Calculated properties

According to LC-ωPBE-D3(BJ)/SMD//B3LYP-D4, water attack on cluster-modeled SiO$_2$ (SiF$_3$-OSiH$_3$) with Si-O bond rupture in aqueous solution (associative reaction in pure water with 3 more waters included explicitly) (remark: this method missed its lab check; the change with temperature is unreliable) has a log10 of the Eyring rate per bond in s⁻¹ (80 °C, in pure water) of 7.0 and a log10 of the Eyring rate per bond in s⁻¹ (160 °C, in pure water) of 6.8.
According to PBE0-D3(BJ), the gas-phase reaction Ni(allyl)2 → Ni(allyl) + allyl has a shortest Ni-C distance to the leaving ligand in the reactant of 1.957 Å, a longest Ni-C distance to the leaving ligand in the reactant of 1.997 Å, a total Wiberg-Mayer bond order to the leaving ligand of 1.04, a Bader charge on the leaving ligand in the reactant of -0.27 e and an electronic dissociation energy to unrelaxed fragments of 378 kJ/mol.
According to ωB97M-V//r2SCAN+rVV10, Ti(C5Me5)(OMe)3 adsorbed on α-cristobalite SiO2(101) with 4.9 single silanols per nm² (coverage 0.61 per nm², intact) (remark: the same calculation in r2SCAN+rVV10 missed its lab check) has an adsorption energy (negative if bound) of -1.29 eV.
At the PBE0-D3(BJ)//ωB97X-D3(BJ) level, the gas-phase dissociative ionization e⁻ + AlMe2Et → AlMeEt + CH3⁺ + 2 e⁻ (remark: not checked against measurements) shows a thermochemical threshold energy at 0 K of 13.35 eV.
At the HSE06-D3(BJ)//r2SCAN+rVV10 with a CCSD(T) cluster correction level, the etch step (*Si)(*SiF)2SiF + MeOH(g) → (*Si)(*SiF)2Si(OCH3) + HF(g) (MeOH replacing F) on slab of Si(110) whose top-layer atoms are each capped with one F (1.25 nm² supercell) (remark: r2SCAN+rVV10 missed its lab check on barriers) shows an activation barrier (from the adsorbed state) of 1.32 eV, a transition-state energy (relative to the separated reactants) of 0.87 eV, a reverse barrier (from the adsorbed products) of 0.64 eV and an overall barrier (largest rise from any state to a later one, desorption included) of 1.32 eV.
According to DFT (PBEsol), polar orthorhombic (Pca21) ZrO2 with Er on 18.8% of the cation sites and compensating vacancies on 4.69% of the O sites (stress-free, one quasi-random Zr26Er6O61 cell) (remark: not checked against measurements; the polar phase is strongly distorted; a more distorted form of the stress-free polar phase is lower) has a Hill bulk modulus of 190 GPa and a Hill shear modulus of 77 GPa.
At the r2SCAN+rVV10 level, polar orthorhombic (Pca21) HfO$_2$ with Lu on 3.12% of the cation sites and Ta on 3.12% of the cation sites (0 GPa, one Hf$_{30}$LuTaO$_{64}$ quasirandom supercell, spatially uniform +P to −P switching, tetragonal pathway) shows a mean travel of the anions relative to the cations of 0.573 Å and an effective charge of an anion over its travel of -1.95 e.
At the DD-PBE0 + transition-state theory with r2SCAN prefactors level, H interstitial in amorphous In$_2$O$_3$ (remark: a learned potential made the glass; the activation energy is too high, to judge by measurements) shows a standard deviation over samples of the activation energy of the defect's diffusivity (charge +1, 100 to 400 °C) of 0.09 eV.
At the PBEsol on rescaled r2SCAN geometries level, the Cu-Ti pair (Cu on Al's site and Ti on Al's site) in Al (space group Fm-3m) (108-site supercell, 4.85 Å apart, on lattice sites 4.88 Å apart, sharing 2 host neighbours) (remark: the same calculation in r2SCAN missed its lab check on indium's pairs in Cu and Ag; takes r2SCAN's k-mesh correction, which is too large for this functional; may not be converged with the k-mesh) shows a binding energy (positive if they attract) of 0.068 eV.
According to r2SCAN meta-GGA, Mg replacing Ga in α-Ga$_2$O$_3$ (net charge -1 e) has a displacement of Mg from the lattice site of 0.01 Å.
According to ωB97X-D3(BJ), gaseous Y(SiH3)Cl2⁺ (doublet, cation of: dichloro(silyl)yttrium) has a zero-point energy of 0.694 eV, a lowest harmonic wavenumber of 29 cm-1 and a highest harmonic wavenumber of 2306 cm-1.
According to transition-state theory on ωB97M-V//r2SCAN+rVV10, the reaction N-TaCl4* + NH3 → N-TaCl3(NH2)* + HCl (co-reactant's ligand exchange; following N-H* + TaCl5 → N-TaCl4* + HCl; the grafted Ta is bonded to one N of the surface; one surface proton has also moved) on β-Si$_3$N$_4$(0001) bearing 6.0 NH$_2$ groups and 6.0 NH groups per nm² (surface cell area 1.50 nm²) (remark: r2SCAN+rVV10 missed its lab check on barriers; the products lie above the transition state; the saddle may be that of another motion) has a log10 of the rate constant of crossing the barrier in s⁻¹ (from the adsorbed state, 400 °C) of 2.4.
At the LAK level, the N_O defect in a TiN(111)/orthorhombic Hf$_{0.5}$Zr$_{0.5}$O$_2$/TiN(111) capacitor (in Hf$_{0.5}$Zr$_{0.5}$O$_2$ (orthorhombic), d = 8.8 Å from the outer electrode plane at interface 2, bonded neighbors 2 Hf + 1 Zr, 6.3x10^13 cm^-2) (remark: one site in one model; far spins add noise; not checked against measurements) shows a formation energy at the electrode's Fermi level (against N2 molecules and O2 molecules) of 2.85 eV.
At the PBEsol ΔSCF on r2SCAN geometries level, Ti on Hf's site next to interstitial O in monoclinic HfO2 (space group P21/c) (charge +2, atom: Ti with 8 O at 1.92 to 2.24 Å, part of the defect) (remark: such values missed their lab check, which had only other elements) shows a core-level Ti 2p binding-energy shift (relative to Ti on Hf's site at charge 0) of 0.56 eV.
At the r2SCAN meta-GGA level, cleavage along a (0001) plane doped with P at Ru sites in Ru (space group P6$_3$/mmc) (P coverage 3.95 atoms nm⁻² or 1 per 4 primitive 1×1 cells, no net cell charge, cleavage through a 2.13 Å interlayer gap) shows a rigid separation energy (at a rigid opening of 0.25 Å) of 0.402 J/m², a rigid separation energy (at a rigid opening of 0.45 Å) of 1.016 J/m², a rigid separation energy (at a rigid opening of 0.5 Å) of 1.180 J/m², a rigid separation energy (at a rigid opening of 0.65 Å) of 1.666 J/m², a rigid separation energy (at a rigid opening of 0.9 Å) of 2.408 J/m² and a rigid separation energy (at a rigid opening of 1.4 Å) of 3.499 J/m².
According to DD-PBE0 on HSE06 geometries, interstitial N next to interstitial N in 4H-SiC (space group P63mc) (4H polytype, charge +1, spin 1/2, about C1 symmetry, nucleus: C with 2 N at 1.39 to 1.43 Å and 3 Si at 1.90 to 2.24 Å, 1.43 Å from the atom with the most spin) (remark: this charge is never the stable one) has an isotropic ¹³C hyperfine coupling a of -10.6 MHz, an axial ¹³C hyperfine coupling b (A∥ = a + 2b) of 19.8 MHz and a net spin on the atom (in its Voronoi cell) of 0.155 electrons.